Relaxed structures from a DFT study of C on O's site next to Ga on Si's site in SiO2 (P3221)

They can include metastable forms and reference structures, such as a clean host or a free molecule. Learned potentials proposed many of the starting structures, and made any amorphous part.

A periodic cell (CGaO95Si47, net moment 1 μB), relaxed in r2SCAN:
144
Lattice="-12.2978 4.2601 0 -2.4596 -12.7802 0 7.3787 4.2601 10.8319" pbc="T T T"
Si -6.063 -10.526 0.016
Si -13.417 -6.216 0.029
Si -1.125 -2.016 0
Si -8.549 2.275 0.03
Si -8.504 -6.219 0.051
O -2.16 -6.172 0.378
O -4.598 -1.858 0.509
O -9.521 -1.799 0.62
O -11.96 2.505 0.625
O -7.062 2.471 0.62
O -4.615 -10.249 0.668
O -11.95 -6.044 0.66
O -7.053 -5.968 0.706
O -7.049 -2.585 1.145
O -12.008 -2.496 1.072
O -2.143 -10.992 1.168
O -4.605 -6.775 1.152
O -9.506 -6.735 1.214
O -2.128 -2.486 1.179
O -4.607 1.822 1.208
O -9.5 1.829 1.251
Si -1.217 -6.563 1.618
Si -3.627 -2.263 1.731
Si -3.605 -10.771 1.816
Si -6.043 -6.52 1.84
Si -8.501 -2.285 1.778
Si -10.992 2.014 1.82
Si -6.081 2.037 1.829
Si -10.976 -6.514 1.851
O -1.709 -7.894 2.38
O -4.128 -3.627 2.424
O -11.508 0.599 2.377
O -1.644 0.608 2.439
O -11.5 -7.888 2.518
O -6.58 -7.905 2.463
O -9.027 -3.651 2.456
O -6.545 0.66 2.528
O -1.298 -5.3 2.625
O -3.652 -1.067 2.815
O -8.396 -1.152 2.918
O -6.084 3.211 2.944
O -3.546 -9.664 2.993
O -10.97 -5.353 2.978
O -5.924 -5.438 3.03
O 1.332 -1.135 2.994
Si -0.083 -4.566 3.394
Si -2.583 -0.104 3.544
Si -7.555 -8.484 3.617
Si -2.603 -8.496 3.587
Si -5.002 -4.257 3.624
Si -10.083 -4.145 3.569
Si -7.496 -0.031 3.64
Si -10.009 4.251 3.648
O -11.134 -2.913 3.859
O -8.422 -7.269 4.25
C 0.95 -5.847 4.203
O -3.525 -7.356 4.257
O -5.965 -3.144 4.277
O -8.486 1.08 4.269
O 1.358 1.135 4.298
O -3.403 1.02 4.355
O -0.717 -3.575 4.516
O -1.646 -1.022 4.487
O -1.632 -9.105 4.725
O -4.194 3.554 4.738
O -9.243 -4.761 4.822
O -4.003 -4.829 4.76
O -6.592 -0.671 4.82
O -9.095 3.587 4.805
Si -3.572 -6.237 5.427
Si -8.598 -6.144 5.408
Si -1.073 -2.243 5.362
Si -8.566 2.198 5.428
Si -3.621 2.209 5.424
Si 1.294 2.3 5.417
Si -6.007 -2.037 5.454
O -4.516 -1.762 6.018
O -2.114 -6.084 6.105
O -7.148 -5.863 6.07
Ga 1.376 -5.756 6.052
O 0.295 -1.74 6.063
O -7.119 2.447 6.083
O 2.744 2.538 6.073
O -2.208 2.553 6.121
O -9.175 -1.552 6.264
O -4.67 -6.668 6.535
O -2.112 -2.635 6.535
O 2.714 -2.601 6.571
O -4.652 1.685 6.553
O 0.272 1.851 6.584
O -7.108 6.029 6.553
O -6.877 -2.605 6.698
O 0.33 -6.756 7.085
Si -6.125 -6.429 7.194
Si -3.551 -2.317 7.191
Si 1.265 -2.313 7.212
Si -6.089 1.956 7.228
Si -1.185 2.012 7.246
Si 3.74 1.996 7.221
Si -1.224 -6.534 7.387
Si -8.327 -2.333 7.365
O 0.686 -3.751 7.758
O -4.127 -3.672 7.846
O -1.645 0.575 7.818
O 3.189 0.592 7.813
O -4.19 4.945 7.793
O -1.823 -7.919 7.94
O -9.036 -3.704 7.853
O -6.617 0.589 7.906
O -6.034 -5.364 8.408
O -3.45 -1.216 8.371
O 1.346 -1.233 8.399
O -5.982 3.107 8.353
O 3.833 3.076 8.418
O -1.313 -5.347 8.506
O -1.172 3.058 8.477
O 4.065 -5.643 8.667
Si 2.322 -8.551 9.034
Si -0.222 -4.285 9.038
Si -5.07 -4.231 9.035
Si -2.566 -0.03 9.004
Si 2.263 -0.034 8.981
Si -5.05 4.264 8.98
Si -7.483 -0.039 9.117
Si -0.257 4.222 9.111
O 3.698 -3.231 9.605
O -3.524 1.118 9.606
O 1.303 1.107 9.592
O 1.402 -7.433 9.741
O -1.015 -3.056 9.699
O -5.967 -3.046 9.667
O -5.994 5.361 9.691
O -1.194 5.362 9.752
O 0.787 -4.919 10.126
O 3.197 -0.661 10.138
O -4.061 3.636 10.096
O -4.145 -4.867 10.203
O -1.649 -0.587 10.216
O 0.72 3.607 10.241
O 5.74 3.618 10.181
O -6.489 -0.498 10.313
Si 3.695 -2.072 10.735
Si -3.588 2.246 10.763
Si 1.284 2.2 10.785

A periodic cell (CGaO95Si47, charge -1, net moment 2 μB), relaxed in r2SCAN:
144
Lattice="-12.2978 4.2601 0 -2.4596 -12.7802 0 7.3787 4.2601 10.8319" pbc="T T T"
Si -8.531 -6.265 0.012
Si -13.421 -6.241 0.007
Si -10.991 -1.977 0.012
Si -6.084 -2.027 0
Si -8.56 2.257 0.02
O -12 2.693 0.546
O -4.628 -10.266 0.63
O -2.174 -6.041 0.561
O -4.624 -1.775 0.638
O -11.965 -6.029 0.66
O -7.078 -6.011 0.667
O -9.528 -1.769 0.654
O -7.109 2.459 0.688
O -9.525 -6.841 1.148
O -4.618 -6.787 1.146
O -2.141 -2.453 1.145
O -4.627 1.769 1.139
O -2.155 -10.996 1.15
O -7.074 -2.572 1.15
O -12.019 -2.411 1.175
O -9.597 1.808 1.174
Si -11.08 2.088 1.729
Si -3.615 -10.751 1.789
Si -10.973 -6.585 1.811
Si -6.06 -6.522 1.815
Si -1.197 -6.459 1.785
Si -8.53 -2.32 1.809
Si -3.598 -2.23 1.804
Si -6.07 1.975 1.829
O 0.524 -3.537 2.207
O -11.552 -7.973 2.405
O -1.685 -7.848 2.444
O -9.056 -3.713 2.411
O -6.593 -7.9 2.458
O -4.097 -3.616 2.46
O -6.548 0.587 2.497
O -1.666 0.652 2.457
O -3.548 -9.622 2.94
O -1.266 -5.283 2.891
O -3.549 -1.089 2.95
O -10.865 -5.527 3.003
O -5.935 -5.412 2.981
O -8.414 -1.194 2.961
O 1.292 -1.145 2.974
O -5.989 3.106 2.984
Si -0.36 -4.064 3.469
Si -7.536 -8.507 3.621
Si -2.602 -8.495 3.602
Si -10.022 -4.274 3.605
Si -5.006 -4.264 3.63
Si -7.499 -0.061 3.644
Si -2.636 0.064 3.61
Si -10.022 4.233 3.597
O -11.025 -3.189 4.138
O -1.32 -2.884 4.062
O -8.483 -7.366 4.246
O 1.359 1.127 4.247
O -3.59 1.224 4.2
O -3.544 -7.375 4.274
O -5.96 -3.146 4.288
O -8.441 1.097 4.257
O -9.076 3.598 4.741
O -1.679 -9.151 4.751
O -9.037 -4.857 4.768
O -4.047 -4.868 4.783
C 0.711 -4.593 4.784
O -6.571 -0.666 4.819
O -4.146 3.692 4.811
O -1.748 -0.483 4.85
Si -3.541 -6.255 5.442
Si -8.529 -6.234 5.406
Si -1.209 -1.921 5.361
Si -8.546 2.226 5.404
Si -3.631 2.29 5.416
Si 1.299 2.256 5.404
Ga 1.388 -6.214 5.48
Si -6.003 -2.034 5.462
O 0.293 -1.769 5.942
O -7.053 -6.019 6.03
O -9.175 -1.782 5.973
O -4.511 -1.741 6.013
O 2.764 2.469 6.029
O -2.072 -6.074 6.066
O -7.1 2.5 6.067
O -2.169 2.489 6.063
O -4.578 -6.72 6.597
O -2.101 -2.48 6.591
O 2.736 -2.514 6.562
O -4.63 1.767 6.571
O 0.294 1.772 6.58
O -7.059 6.037 6.583
O -6.847 -2.572 6.73
O 0.387 -6.891 6.851
Si -6.052 -6.495 7.205
Si -8.382 -2.317 7.223
Si -3.569 -2.254 7.221
Si 1.256 -2.263 7.151
Si -6.085 2.012 7.225
Si -1.167 1.989 7.231
Si 3.767 2.008 7.203
Si -1.097 -6.571 7.284
O -9.003 -3.682 7.842
O 0.73 -3.625 7.828
O 3.257 0.618 7.848
O -4.119 4.901 7.846
O -1.762 -7.912 7.908
O -4.102 -3.637 7.852
O -6.589 0.629 7.876
O -1.679 0.604 7.88
O 1.318 -1.107 8.288
O -6.001 -5.375 8.371
O -1.152 -5.4 8.427
O -3.538 -1.149 8.403
O -5.999 3.147 8.373
O -1.13 3.085 8.417
O 3.801 3.136 8.355
O 3.937 -5.504 8.452
Si 2.28 -8.483 8.967
Si -0.181 -4.257 9.006
Si -5.049 -4.244 9.015
Si -7.499 -0.03 9.04
Si 2.281 -0.008 8.972
Si -5.05 4.286 9.013
Si -2.614 0.001 9.055
Si -0.205 4.238 9.067
O 1.36 -7.339 9.632
O 3.801 -3.176 9.646
O -1.081 -3.082 9.648
O 1.371 1.146 9.636
O -5.968 -3.095 9.672
O -3.558 1.141 9.694
O -5.977 5.434 9.666
O -1.154 5.362 9.726
O 3.183 -0.673 10.135
O -4.113 -4.879 10.172
O 0.775 -4.846 10.176
O -6.529 -0.574 10.218
O -1.69 -0.612 10.231
O 0.739 3.621 10.228
O -4.098 3.66 10.156
O 5.625 3.677 10.169
Si 1.293 -6.238 10.806
Si 3.737 -2.038 10.788
Si 6.214 2.328 10.795

A periodic cell (CGaO95Si47, charge -2, net moment 1 μB), relaxed in r2SCAN:
144
Lattice="-12.2978 4.2601 0 -2.4596 -12.7802 0 7.3787 4.2601 10.8319" pbc="T T T"
Si -6.051 -10.487 0.002
Si -13.367 -6.265 0.037
Si -3.59 -6.238 0.045
Si -11 -1.967 0.015
Si -8.507 2.217 0.028
Si -8.525 -6.235 0.051
O -4.649 -1.936 0.535
O -4.582 -10.224 0.622
O -7.044 -5.99 0.645
O -9.527 -1.767 0.635
O -11.992 2.542 0.6
O -11.918 -6.034 0.689
O -7.053 2.438 0.688
O -2.197 -5.837 0.778
O -7.097 -2.657 1.088
O -2.122 -10.963 1.185
O -4.598 -6.739 1.214
O -2.165 -2.487 1.152
O -12.033 -2.342 1.188
O -9.542 1.816 1.198
O -4.556 1.802 1.205
O -9.47 -6.667 1.29
Si -3.589 -10.7 1.803
Si -6.059 -6.48 1.829
Si -8.515 -2.314 1.781
Si -3.639 -2.244 1.758
Si -11.014 2.069 1.801
Si -10.945 -6.459 1.908
Si -1.144 -6.324 1.929
Si -6.019 2 1.851
O -11.455 -7.86 2.522
O -6.604 -7.852 2.482
O -1.656 -7.746 2.512
O -9.07 -3.656 2.462
O -4.124 -3.579 2.519
O 0.721 -3.537 2.456
O -6.444 0.593 2.506
O -1.679 0.719 2.472
O -3.623 -1.005 2.806
O -3.517 -9.553 2.935
O -8.346 -1.155 2.891
O 1.341 -1.029 2.919
O -5.983 -5.365 2.997
O -10.971 -5.332 3.048
O -6.009 3.163 2.979
O -1.027 -5.256 3.132
Si -2.733 0.121 3.546
Si -7.573 -8.444 3.632
Si -2.586 -8.432 3.633
Si -7.461 -0.025 3.607
Si -9.988 4.297 3.636
Si -5.057 -4.226 3.664
Si -10.079 -4.109 3.672
Si -0.203 -3.962 3.752
O -1.332 -2.793 4.034
O -8.389 1.177 4.133
O -3.694 1.295 4.116
O -8.514 -7.285 4.238
O -10.987 -2.923 4.165
O -3.548 -7.33 4.305
O -6.021 -3.114 4.319
O 1.375 1.184 4.273
O -1.685 -9.107 4.786
O -9.135 -4.786 4.827
O -4.111 -4.836 4.823
O -6.614 -0.634 4.843
O -1.939 -0.435 4.835
O -9.086 3.613 4.779
O -4.212 3.739 4.838
C 0.763 -4.092 5.277
Si -1.281 -1.827 5.343
Si -8.596 -6.172 5.421
Si -8.543 2.211 5.371
Si -3.689 2.31 5.379
Si 1.281 2.294 5.442
Si -3.586 -6.217 5.478
Ga 1.325 -5.924 5.541
Si -6.063 -2.003 5.496
O -9.214 -1.726 6.04
O -4.571 -1.715 6.043
O 0.175 -1.541 5.95
O -7.095 2.489 6.044
O -2.209 2.477 5.992
O -7.118 -5.957 6.053
O -2.147 -6.005 6.148
O 2.722 2.519 6.11
O 2.771 -2.647 6.467
O -4.647 -6.72 6.593
O -2.163 -2.463 6.557
O -4.647 1.756 6.556
O 0.24 1.793 6.574
O -7.104 6.04 6.584
Si 1.143 -2.653 6.743
O 0.332 -6.797 6.839
O -6.894 -2.541 6.77
Si -6.115 -6.481 7.205
Si -3.607 -2.25 7.224
Si -6.105 1.993 7.213
Si -1.233 1.99 7.189
Si -1.144 -6.545 7.329
Si -8.428 -2.279 7.277
Si 3.732 1.98 7.252
O -4.139 -3.643 7.846
O 3.227 0.577 7.834
O -4.187 4.905 7.816
O -1.785 -7.937 7.876
O -9.018 -3.665 7.888
O 0.613 -3.699 7.888
O -6.608 0.611 7.865
O -1.763 0.621 7.851
O 1.405 -1.367 8.092
O -6.021 -5.394 8.399
O -3.567 -1.169 8.429
O -6.011 3.111 8.38
O -1.222 3.108 8.355
O 3.826 3.098 8.419
O 3.925 -5.488 8.53
O -1.233 -5.462 8.556
Si 2.215 -0.238 8.835
Si 2.299 -8.511 9.02
Si -5.035 -4.284 9.029
Si -0.21 4.173 9.03
Si -5.077 4.268 9.003
Si -0.251 -4.285 9.079
Si -7.449 -0.04 9.086
Si -2.64 -0.006 9.055
O 1.287 0.917 9.562
O 1.381 -7.373 9.701
O -3.585 1.118 9.729
O -6.009 5.4 9.669
O -5.938 -3.166 9.752
O 3.971 -3.185 9.827
O -1.168 -3.149 9.783
O -1.104 5.283 9.782
O -4.06 -4.942 10.137
O 3.177 -0.734 10.077
O 0.75 3.443 10.1
O -4.09 3.661 10.127
O 0.758 -4.86 10.218
O -6.412 -0.62 10.18
O -1.674 -0.609 10.202
O 5.684 3.652 10.2
Si 1.273 2.042 10.715
Si 6.217 2.272 10.823
